DFT results

Formula	Case	Functional	Remark	Result
near-interfacial H_i defect in the a-HfO₂/single-layer MoS₂ heterostructure	at a depth of 0.4 Å inside the single-layer MoS₂ measured from interface 2, with 1 O bond(s) in the +1 charge state and 1 S bond(s) in the -1 charge state	HSE06+D3(BJ)	one site in one model	net spin polarization N↑ − N↓ in charge state 0 1 μ_B; closest-neighbor bond length of the H atom, to S, charge state 0 1.379 Å; IAO partial charge on H (charge state 0) 0.08 e; largest atomic Hirshfeld spin population, on Mo, charge state 0 0.69 μ_B
an O vacancy with added 2 H near the interface of amorphous Al2O3 on amorphous SiO2	2.6 Å into the amorphous Al2O3 from interface 1	hybrid DFT (HSE06)	one site in one model; the passivant doesn't stay bonded at the defect	net spin polarization N↑ − N↓ in charge state +2 0.00 μ_B
O vacancy with 2 of its neighboring O swapped for 2 N, near the a-La₂O₃/a-SiO₂ interface	1.8 Å from interface 1 on the amorphous La₂O₃ side	hybrid DFT (HSE06)	one site in one model; involves a charge at which two N have bonded as N2 or its anion	net spin polarization N↑ − N↓ in charge state +6 0.00 μ_B
V_N near the Si₃N₄/Si(111) interface	0.8 Å from interface 1 in a-Si₃N₄, coordinated by 3 Si	hybrid DFT (HSE06)	one site in one model	net spin polarization N↑ − N↓ in charge state -1 0.00 μ_B; shortest Si-Si distance across the vacancy in charge state -1 2.42 Å
Si vacancy with added 3 H near the interface of SiO2 on 4H-SiC(11-20)	site 2.3 Å into 4H-SiC from slab interface 1	hybrid DFT (HSE06)	one site in one model	net spin polarization N↑ − N↓ in charge state +1 0.00 μ_B
regular Si atom (as a self-trapping site) near the interface of HfO2/SiO2 on Si(110)	depth 0.2 Å into a-HfO₂ from the second SiO₂–HfO₂ interface (interface 3), bonded to 4 O	hybrid DFT (HSE06)	one site in one model	net spin polarization N↑ − N↓ in charge state 0 0.00 μ_B
S on O's site near the interface of amorphous HfO2 on monolayer WS2	3.0 Å into the amorphous HfO2 from interface 1, at a site bonded to 3 Hf	HSE06+D3(BJ)	one site in one model	net spin polarization N↑ − N↓ in charge state +1 1 μ_B; closest-neighbor bond length of the S atom, to Hf, charge state +1 2.539 Å; IAO partial charge on S (charge state +1) -0.26 e; largest atomic Hirshfeld spin population, on S, charge state +1 0.52 μ_B
Ga vacancy near the interface between HfO₂ and GaN(0001)	4.2 Å inside GaN from its N-polar (000-1) interface with HfO₂ (interface 2), bonded to 4 N	hybrid DFT (HSE06)	one site in one model	net spin polarization N↑ − N↓ in charge state 0 3 μ_B; shortest N-N distance across the vacancy in charge state 0 3.34 Å; largest atomic Hirshfeld spin population, on N, charge state 0 0.72 μ_B
an O vacancy with added N near the interface of amorphous HfO2 on amorphous InGa3Zn2O8	1.4 Å into the amorphous InGa3Zn2O8 from interface 1	hybrid DFT (HSE06)	one site in one model	net spin polarization N↑ − N↓ in charge state 0 1 μ_B; closest-neighbor bond length of the N atom, to Ga, charge state 0 1.889 Å; IAO partial charge on N (charge state 0) -0.65 e; largest atomic Hirshfeld spin population, on N, charge state 0 0.77 μ_B
an O vacancy with added Se near the interface of amorphous SiO2 on amorphous InGaZnO4	1.3 Å into the amorphous InGaZnO4 from interface 1	hybrid DFT (HSE06)	one site in one model	net spin polarization N↑ − N↓ in charge state +2 0.00 μ_B; closest-neighbor bond length of the Se atom, to O, charge state +2 1.873 Å; IAO partial charge on Se (charge state +2) 0.19 e
Se on Si's site near the interface of pseudomorphic Si0.75Ge0.25 on Si(001)	2.0 Å into Si from interface 1, 4-fold Si-coordinated site	hybrid DFT (HSE06)	one site in one model	net spin polarization N↑ − N↓ in charge state +1 1 μ_B; closest-neighbor bond length of the Se atom, to Si, charge state +1 2.508 Å; IAO partial charge on Se (charge state +1) 0.00 e; largest atomic Hirshfeld spin population, on Si, charge state +1 0.13 μ_B
interstitial O near the interface of amorphous HfO2 on amorphous In2O3	6.9 Å into the amorphous In2O3 from interface 1, bonded to 2 O at charge +2, bonded to 4 In at charge -2	hybrid DFT (HSE06)	one site in one model	net spin polarization N↑ − N↓ in charge state 0 0.00 μ_B; d_min of the O atom (bond to O, q = 0) 1.428 Å; IAO partial charge on O (charge state 0) -0.44 e
regular O atom (as a self-trapping site) near the interface of amorphous Al2O3 on amorphous InGaZn4O7	3.0 Å from interface 1 in a-Al₂O₃, coordinated by 2 Al	hybrid DFT (HSE06)	one site in one model	net spin polarization N↑ − N↓ in charge state +1 1 μ_B; largest atomic Hirshfeld spin population, on O, charge state +1 0.63 μ_B
H-containing N_Si complex near the SiO₂/Si(001) interface (model no. 2)	0.8 Å from interface 1 on the amorphous SiO₂ side	hybrid DFT (HSE06)	one site in one model; its depth differs with its charge	net spin polarization N↑ − N↓ in charge state 0 0.00 μ_B
a Ge vacancy near the interface of Al2O3 on Ge(001)	3.3 Å into the Ge from interface 1, the upper (001) face of Ge against Al2O3, at a site bonded to 4 Ge	hybrid DFT (HSE06)	one site in one model; its rebonding leaves an atom further out short of a bond	net spin polarization N↑ − N↓ in charge state +1 1 μ_B; shortest Ge-Ge distance across the vacancy in charge state +1 3.25 Å; largest atomic Hirshfeld spin population, on Ge, charge state +1 0.41 μ_B
N on O's site with added H near the interface of amorphous Al2O3 on β-Ga2O3(-201)	3.3 Å into β-Ga₂O₃ from interface 1	hybrid DFT (HSE06)	one site in one model; the passivant doesn't stay bonded at the defect	net spin polarization N↑ − N↓ in charge state +1 1 μ_B; largest atomic Hirshfeld spin population, on N, charge state +1 0.78 μ_B